DFT results

H-terminated diamond(001) with a dimolybdenum nitride overlayer by r2SCAN with HSE06 band edges (remark: this method failed its lab check) -> n-type SBH 4.83 eV, p-type SBH 0.46 eV
rhombohedral RbSmS<sub>2</sub>(0001) covered by trigonal Sb<sub>2</sub>Te(0001) by r2SCAN+rVV10 with HSE06 band edges (remark: this method failed a lab check: a barrier's change between two metals on one substrate; 4f levels left out) -> n-type SBH 2.82 eV, p-type SBH 0.27 eV
Pnma BaH2(100) on Fm-3m BaTe(100) by r2SCAN+rVV10 with HSE06 band edges -> valence band offset (film relative to the substrate) -0.41 eV, conduction band offset (film relative to the substrate) 1.43 eV
zinc telluride (110) with a ZrGa<sub>2</sub> overlayer by DFT-r2SCAN -> interfacial energy 0.86 J m-2